Calculated properties

| formula | symmetry | system | method | longest Sn bond length in the first coordination shell [Å] | strain component in the direction normal to (001) [%] |
|---|---|---|---|---|---|
| orthorhombic Sn₂S₃Se | No. 44 | biaxial ε∥ = +1.5%, (001) plane | r²SCAN | 2.719 | -1.356 |